Br/Ag(100) with 12.0 Br atoms nm⁻² adsorbed on the originally clean surface, removal of one surface atom as AgBr(g), 1.33 nm^2 surface supercell; rev-vdW-DF2//r²SCAN+rVV10 (remark: not checked against measurements; a rebuilt layer, which a real surface needn't reach; an upper bound); removal energy (at the easiest site found, with any ligands taken from the surface): 2.11 eV
4H-SiC(0001), with one H on each top Si atom, after adsorbing 6.1 H per nm², removal of one surface atom as SiH2(g), 0.98 nm^2 surface supercell; RPBE//r²SCAN+rVV10 (remark: not checked against measurements; a rebuilt layer, which a real surface needn't reach; an upper bound; on the hexagonally stacked one of this polytype's two terraces); removal energy (at the easiest site found, with any ligands taken from the surface): 3.05 eV
partially I-substituted Ge(111):H (one H per top Ge atom, 0.8 H nm⁻² exchanged for I), removal of one surface atom as GeI(g), 1.25 nm^2 surface supercell; RPBE//r²SCAN+rVV10 (remark: not checked against measurements; an upper bound); removal energy (at the easiest site found, with any ligands taken from the surface): 3.47 eV
Si(100)-(2×1):Cl (one Cl on each dimer atom) with 3.4 Cl per nm² replaced by F, removal of one surface atom as SiF4(g), 1.18 nm^2 surface supercell; rev-vdW-DF2//r²SCAN+rVV10 (remark: not checked against measurements; an upper bound); removal energy (at the easiest site found, with any ligands taken from the surface): 4.32 eV
O/W(110) with 21.2 O atoms nm⁻² adsorbed on the originally clean surface, removal of one surface atom as WO(g), 0.85 nm^2 surface supercell; r²SCAN+rVV10 (remark: not checked against measurements; a rebuilt layer, which a real surface needn't reach; an upper bound; this coverage is unstable against its neighbours, or a lower structure was missed); removal energy (at the easiest site found, with any ligands taken from the surface): 8.69 eV
hydroxylated α-quartz SiO₂(0001) with 9.7 geminal silanols per nm², after adsorption of 1.4 HF per nm², removal of one surface atom as H2O(g), 1.44 nm^2 surface supercell; HSE06//r²SCAN+rVV10 (remark: not checked against measurements; an upper bound); removal energy (at the easiest site found, with any ligands taken from the surface): 0.53 eV
pristine rutile TiO₂(110) after substitution of 2 Br for each of 1.7 O/nm², removal of one surface atom as TiBr4(g), 1.15 nm^2 surface supercell; RPBE//r²SCAN+rVV10 (remark: not checked against measurements; a rebuilt layer, which a real surface needn't reach; an upper bound; sensitive to the slab's thickness); removal energy (at the easiest site found, with any ligands taken from the surface): 0.62 eV
initially bare amorphous InGaZnO₄ surface at an adsorbed HBr coverage of 7.7 nm⁻², removal of one surface atom as InBr3(g), 1.16 nm^2 surface supercell; r²SCAN+rVV10 (remark: not checked against measurements; a rebuilt layer, which a real surface needn't reach; an upper bound; one patch of a glass that a learned potential made); removal energy (at the easiest site found, with any ligands taken from the surface): 2.26 eV
wurtzite ZnO(0001), hydroxylated (5.6 bridging OH nm⁻²), after HF uptake of 0.9 nm⁻², removal of one surface atom as H2O(g), 1.08 nm^2 surface supercell; HSE06//r²SCAN+rVV10 (remark: not checked against measurements; a rebuilt layer, which a real surface needn't reach; an upper bound; the polar slab has an unscreened field); removal energy (at the easiest site found, with any ligands taken from the surface): 1.18 eV
(0001) surface of fluorinated α-Al₂O₃, 15.3 bridging fluorine atoms per nm², with a further 4.4 HF per nm² adsorbed, removal of one surface atom as H2O(g), 1.37 nm^2 surface supercell; r²SCAN+rVV10 (remark: not checked against measurements; a rebuilt layer, which a real surface needn't reach; an upper bound); removal energy (at the easiest site found, with any ligands taken from the surface): 1.25 eV
Cl/Al(100) with 12.6 Cl atoms nm⁻² adsorbed on the originally clean surface, removal of one surface atom as AlCl3(g), 1.27 nm^2 surface supercell; r²SCAN+rVV10 (remark: not checked against measurements; a rebuilt layer, which a real surface needn't reach; an upper bound); removal energy (at the easiest site found, with any ligands taken from the surface): 1.27 eV
hydroxylated MgO(111), with 13.1 bridging OH per nm², after replacing 3.3 OH per nm² by Cl, removal of one surface atom as MgCl2(g), 0.92 nm² cell; RPBE//r²SCAN+rVV10 (remark: not checked against measurements; an upper bound); removal energy (at the easiest site found, with any ligands taken from the surface): 3.35 eV
initially bare monoclinic ZrO2(-111), after replacing 5.3 O per nm² by 2 F each, removal of one surface atom as ZrF4(g), 1.33 nm² cell; RPBE//r²SCAN+rVV10 (remark: not checked against measurements; an upper bound); removal energy (at the easiest site found, with any ligands taken from the surface): 1.83 eV
H/Cu(100) with 1.0 H atoms nm⁻² adsorbed on the originally clean surface, removal of one surface atom as Cu(g), 1.01 nm^2 surface supercell; RPBE//r²SCAN+rVV10 (remark: not checked against measurements; an upper bound); removal energy (at the easiest site found, with any ligands taken from the surface): 3.35 eV
initially bare amorphous HfO₂ surface at an adsorbed HCl coverage of 2.5 nm⁻², removal of one surface atom as H2O(g), 1.20 nm^2 surface supercell; r²SCAN+rVV10 (remark: not checked against measurements; a rebuilt layer, which a real surface needn't reach; an upper bound; one patch of a glass that a learned potential made); removal energy (at the easiest site found, with any ligands taken from the surface): 1.50 eV
Br-covered RuAl(110) at a coverage of 8.0 Br atoms/nm², starting from the clean surface, removal of one surface atom as Ru(g), 1.00 nm^2 surface supercell; rev-vdW-DF2//r²SCAN+rVV10 (remark: not checked against measurements; an upper bound; r2SCAN+rVV10's magnetism here may be an artefact); removal energy (at the easiest site found, with any ligands taken from the surface): 7.21 eV
originally bare TiN(100) in which 8.4 N per nm² were replaced by 3 F apiece, removal of one surface atom as TiF(g), 0.71 nm^2 surface supercell; RPBE//r²SCAN+rVV10 (remark: not checked against measurements; a rebuilt layer, which a real surface needn't reach; an upper bound); removal energy (at the easiest site found, with any ligands taken from the surface): 3.72 eV
single-layer MoS₂ with 2.9 adsorbed O atoms per nm², removal of one surface atom as SO(g), 1.40 nm^2 surface supercell; HSE06//r²SCAN+rVV10 (remark: not checked against measurements; an upper bound; this coverage is unstable against its neighbours, or a lower structure was missed); removal energy (at the easiest site found, with any ligands taken from the surface): 3.38 eV
AlN(10-10), with one OH on each top Al and one H on each top N, after adsorbing 4.3 HCl per nm², removal of one surface atom as NH3(g), 0.93 nm^2 surface supercell; RPBE//r²SCAN+rVV10 (remark: not checked against measurements; a rebuilt layer, which a real surface needn't reach; an upper bound; the starting surface has a lower form); removal energy (at the easiest site found, with any ligands taken from the surface): 1.57 eV
H/Mo(110) with 3.6 H atoms nm⁻² adsorbed on the originally clean surface, removal of one surface atom as Mo(g), 0.84 nm^2 surface supercell; r²SCAN+rVV10 (remark: not checked against measurements; an upper bound); removal energy (at the easiest site found, with any ligands taken from the surface): 7.56 eV
Si₀.₅Ge₀.₅(100)-(2×1), one H per dimer atom, with 4.9 HF nm⁻² adsorbed, removal of one surface atom as SiF4(g), 1.23 nm^2 surface supercell; RPBE//r²SCAN+rVV10 (remark: not checked against measurements; a rebuilt layer, which a real surface needn't reach; an upper bound; one random arrangement of the alloy); removal energy (at the easiest site found, with any ligands taken from the surface): 1.73 eV
HF-covered GaN(101̄0) (4.1 HF/nm², initially bare), removal of one surface atom as GaF3(g), 0.99 nm^2 surface supercell; HSE06//r²SCAN+rVV10 (remark: not checked against measurements; an upper bound); removal energy (at the easiest site found, with any ligands taken from the surface): 6.38 eV
NiSi(010) (Pnma, b < a and b < c) with 7.1 I atoms per nm² adsorbed on the clean surface, removal of one surface atom as NiI2(g), 1.13 nm^2 surface supercell; r²SCAN+rVV10 (remark: not checked against measurements; a rebuilt layer, which a real surface needn't reach; an upper bound; the starting surface has a lower form); removal energy (at the easiest site found, with any ligands taken from the surface): 3.96 eV
F/Ru(0001) with 15.9 F atoms nm⁻² adsorbed on the originally clean surface, removal of one surface atom as Ru(g), 0.76 nm^2 surface supercell; RPBE//r²SCAN+rVV10 (remark: not checked against measurements; an upper bound); removal energy (at the easiest site found, with any ligands taken from the surface): 5.68 eV
Cl/Pt(110) with 4.6 Cl atoms nm⁻² adsorbed on the originally clean surface, removal of one surface atom as Pt(g), 0.87 nm^2 surface supercell; RPBE//r²SCAN+rVV10 (remark: not checked against measurements; an upper bound); removal energy (at the easiest site found, with any ligands taken from the surface): 4.77 eV